Formula, Theory, Remark, log10 of the rate per molecule in s⁻¹ at a co-reactant partial pressure of 100 Pa and 200 °C, log10 of the rate per molecule in s⁻¹ at a co-reactant partial pressure of 100 Pa and 300 °C, log10 of the rate per molecule in s⁻¹ at a co-reactant partial pressure of 100 Pa and 400 °C
gas-phase reaction La(OEt)3 + NH3 → La(NH2)(OEt)2 + EtOH, transition-state theory on ωB97M-V//PBE0-D3(BJ), not checked against measurements; the saddle lies below the separated products; the reactants first form a complex; the barrier from the reactants' complex may be much higher, -1.2, 0.5, 1.7